## Ga15BN16 in No. 229
r2SCANh results
calculated Eg^SOC: 1.32 eV
density ρ: 7.34 g cm⁻³
decomposition energy (negative if stable): 629 meV/atom

## Ag8SnGe3Se4S8 in Cm
r2SCANh results
calculated Eg^SOC: 1.36 eV
density ρ: 5.10 g cm⁻³
decomposition energy (negative if stable): 13 meV/atom

## YBi7Ti16O44 in No. 1
r2SCANh results
calculated Eg^SOC: 3.43 eV
density ρ: 6.09 g cm⁻³
decomposition energy (negative if stable): 13 meV/atom

## Mg4Hg3CdSi8P16 in No. 82
r2SCANh results
calculated Eg^SOC: 2.24 eV
density ρ: 3.81 g cm⁻³
decomposition energy (negative if stable): 0 meV/atom

## Mg7ZnGa16Te16Se16 in No. 5
HSEsol results
calculated Eg^SOC: 2.09 eV
density ρ: 4.94 g cm⁻³
decomposition energy (negative if stable): 31 meV/atom

## Ga31SbO48 in No. 1
r2SCANh results
calculated Eg^SOC: 1.92 eV
density ρ: 6.71 g cm⁻³
decomposition energy (negative if stable): 110 meV/atom

## Sr7HgTi12O32 in No. 8
HSE06 results
calculated Eg^SOC: 4.16 eV
density ρ: 4.62 g cm⁻³
decomposition energy (negative if stable): 34 meV/atom

## AgCu3In4Te8 in No. 1
HSE06 results
calculated Eg^SOC: 0.75 eV